[LAK on r²SCAN geometries] amorphous indium-gallium oxide (3:1 In:Ga), In atom (neighbours O at 2.08, 2.12, 2.23, 2.26, 2.27 and 2.31 Å; nearest metal In at 3.21 Å; 5.44 Å from the defect) at an O vacancy (charge +1; the missing O was bonded to 3 In and 1 Ga; nearest metals In at 2.1 Å, In at 2.1 Å, Ga at 2.4 Å, In at 2.6 Å and In at 3.6 Å) (remark: a learned potential made the glass; it may ionize in a larger cell; this form is never the stable one in HSE06): site-projected s spin magnetisation (PAW sphere) = 0.002 electrons, p contribution to the atom's net spin in its projector augmented-wave (PAW) sphere = 0.001 electrons, d contribution to the atomic spin moment inside the PAW sphere = 0.000 electrons